First-principles data

At the PW91 level, wurtzite BeO (under 12 GPa pressure) shows an effective mass of electrons of 0.64 m0.
According to optB88-vdW, GaAlP2 in P-4m2 (+3.6% biaxial strain in the (110) plane, other dimensions held) has an effective mass of electrons of 0.18 m0.
According to DFT-LDA, β-NaN3 (uniaxial strain ε = +3% along [0001]) has an effective mass of electrons of 1.34 m0.
At the r2SCAN meta-GGA level, wurtzite AlN (biaxially strained by +2% in the (0001) plane, cell otherwise fixed) shows an effective mass of electrons of 0.30 m0.